DFT results

compound & symmetry & system & functional & remark & result \\
\hline
BaSF & C2/m, #12 & substitutional cesium on the barium site, 1 in 8 & r²SCAN & - & substitutional energy 3.65 eV \\
Sr3Ag2 & R-3 & neutral Sr vacancy (14-fold site), 30-atom cell, Ag-rich & r²SCAN & - & formation enthalpy 0.53 eV \\
MoMnV$_2$ & P4/mmm, #123 & - & PET-OMat-S (machine-learned potential) & - & volume per atom 13.3 Å³/atom \\
SnAg$_2$MgS$_4$ & P$\bar{4}$2m, #111 & substitutional arsenic on the sulfur site, 1 in 16 & PBEsol & doubtful: the moment doesn't fit the electron count, so bands are partly filled on this k-mesh & computed E$_{gap}$ (HOMO-LUMO) 0.000 eV \\
InTi$_2$Hf$_3$ & - & (010) slab, about 13 Å thick ({110} on the underlying tetragonal axes), with Al for the outermost Ti & HSE06 & - & computed E$_{gap}$ 0.00 eV \\
Cd6STe5 & P3m1 & Ag substituting for Cd (site 4 of 6), 1 in 18 & BEEF-vdW & doubtful: it includes the strain energy of another functional's geometry & substitutional energy 1.24 eV \\
Al$_5$Ni$_2$Ti (100) surface & I4/mmm, #139 & 5.9 Å film & PBEsol & - & DOS within ~0.2 eV of E$_F$ 0.483 states/eV per atom \\
MoOCl$_4$ & I4, #79 & - & r2SCAN+rVV10 & doubtful & hole effective mass m$_h$* harmonically averaged over directions 6.476 mₑ \\
Fe$_3$V$_2$Ta & P4/mmm, #123 & - & HSE06 & doubtful: it includes the strain energy of another functional's geometry & E$_{form}$ 0.39 eV atom⁻¹ \\
beta-B$_4$CuO$_7$ & - & - & HSE06 & doubtful & computed max. energy gap near E$_F$ 4.122 eV \\
Nb$_4$SbSe$_8$ (001) surface & F$\bar{4}$3m, #216 & 15.8 Å film & HSE06 & - & work function Φ 4.91 eV \\
ordered In$_{0.6}$Ga$_{0.4}$As$_{0.6}$Sb$_{0.4}$ (010) surface & Imm2, #44 & 6.5 Å film & r²SCAN & - & surface energy σ 0.57 J m⁻² \\
A15 SnNb$_3$ & Pm$\bar{3}$n, #223 & substitutional palladium on the tin site, 1 in 8 & r²SCAN & - & unit-cell parameter a 5.287 angstrom; mean dopant–neighbour distance over the 12 closest atoms 2.930 angstrom; relative variation of the volume per atom -0.961 % \\
Sc4Cu4PO7 & Cm & close pair & r²SCAN & - & shortest P–P distance 4.128 angstrom \\
AlZr$_4$ (110) surface & I4/m, #87 & 5.0 Å film & vdW-DF3-opt1 & - & DOS within ~0.2 eV of E$_F$ 1.479 states/eV per atom \\
Li2CaGe & Fm-3m & neutral Ge vacancy, 64-atom cell & PBEsol & - & DOS within ~0.4 eV of E$_F$ 0.252 states/eV per atom \\
Sc$_4$Si$_3$ & I$\bar{4}$3d, #220 & substitutional arsenic on the silicon site, 1 in 12 & r²SCAN & - & DOS within ~0.4 eV of E$_F$ 0.559 states/eV per atom \\
Rh$_6$NbZr & P6$_3$/mmc, #194 & neutral vacant niobium site, 48-atom cell & r²SCAN & - & DOS within ~0.4 eV of E$_F$ 0.868 states/eV per atom \\
Ga$_2$Zn$_2$Mn$_3$ (100) surface & C2/m, #12 & 4.5 Å film & PBEsol & doubtful & near-E$_F$ spin polarization -28.90 % \\
Ge$_3$O$_4$ (010) surface & Pbam, #55 & 20.9 Å film & HSE06 & - & electron affinity 3.58 eV \\
Ag3Cu & P-6m2 & - & EAM (force field) & - & K$_0$ 117 GPa \\
ordered In$_{0.25}$Ga$_{0.75}$Te$_{0.5}$Se$_{0.5}$ & Cm, #8 & - & SevenNet-l3i5+D3(BJ) (machine-learned potential) & - & E$_{form}$ -0.38 eV atom⁻¹ \\
RbCsH$_2$Br$_3$Cl & C2, #5 & - & PET-OMat-S (machine-learned potential) & - & shear sound speed (polycrystalline) 1.211 km s⁻¹; Θ$_D$ (elastic) 124.4 K \\
Ge$_4$Sn$_2$SeTe$_5$ & Cm, #8 & - & LDA & doubtful: the cells may differ in a second way, such as a distortion that only some of them made, so their differences needn't come from the stated change & electron band mass 0.15 mₑ \\
Bi$_2$NiF$_8$ & - & neutral vacant fluorine site (next to 2 Ni) in a sheet, 33-atom cell & r²SCAN & - & thickness t measured between outermost atomic centres 3.075 angstrom; average outward displacement of the defect's nearest neighbors 0.054 angstrom; largest host-atom relaxation distance 0.467 angstrom \\
TaCaGe (101) surface & P4/nmm, #129 & 14.3 Å film & optPBE-vdW & doubtful: it includes the strain energy of another functional's geometry & surface energy σ 1.69 J m⁻² \\
Au$_2$BaSi (110) surface & I4$_1$/amd, #141 & 5.6 Å film & MS-B86bl & doubtful: it includes the strain energy of another functional's geometry & surface energy σ 0.65 J m⁻² \\
La2AsSe & I41/amd & (001) surface, 6.1 Å film & r²SCAN & - & surface energy σ 0.64 J m⁻² \\
Ta$_2$Sr$_2$O$_7$ & C2/m, #12 & - & HSE12s+SOC & doubtful & hole effective mass m$_h$* harmonically averaged over directions 1.784 mₑ \\
AlCuTi$_6$ & P$\bar{6}$m2, #187 & neutral titanium self-interstitial, 24-atom cell, from the pure elements & rVV10 & doubtful: it includes the strain energy of another functional's geometry & formation enthalpy 2.53 eV \\
InSbSSe$_2$ & - & neutral vacant selenium site (next to 3 Sb) in a sheet, 35-atom cell, from the pure elements & HSE06 & doubtful: it includes the strain energy of another functional's geometry & formation enthalpy 1.28 eV \\
Ba2YS3 & P-3m1 & - & PET-OMAD-S (machine-learned potential) & - & Voigt–Reuss–Hill shear modulus 33.58 GPa; Hill-averaged Young's modulus 85.12 GPa; elastic constant C$_{11}$ 99.40 GPa; elastic constant C$_{12}$ 31.08 GPa; elastic constant C$_{13}$ 47.59 GPa; elastic constant C$_{33}$ 99.61 GPa \\